formula & theory & remark & DC dielectric constant \\
\hline
66.3SiO$_2$·20.5Al$_2$O$_3$·13.3MgO glass & r2SCAN & a learned potential made the glass & 5.641 \\
(SiO$_2$)$_{0.61}$(ZrO$_2$)$_{0.39}$ glass & r2SCAN & a learned potential made the glass & 8.425 \\
Si$_{0.51}$Al$_{0.39}$Zr$_{0.1}$O$_{0.921}$N$_{0.589}$ glass & r2SCAN & a learned potential made the glass & 8.889 \\
(ZnO)$_{0.483}$(SnO$_2$)$_{0.368}$(In$_2$O$_3$)$_{0.149}$ glass & r2SCAN & a learned potential made the glass & 15.021 \\